Simulation summary

PET-MAD-S 1.6 (machine-learned potential) predicts that the tantalum palladium ruthenium silicide Ta$_{2}$Pd$_{5}$RuSi$_{4}$ (I4/mmm) (remark: doubtful: the cell and its end members may not have kept one structure) has a mixing energy relative to TaRu$_{3}$Si$_{2}$ and TaPd$_{3}$Si$_{2}$ in the P4/mmm structure of 19.99 meV atom⁻¹.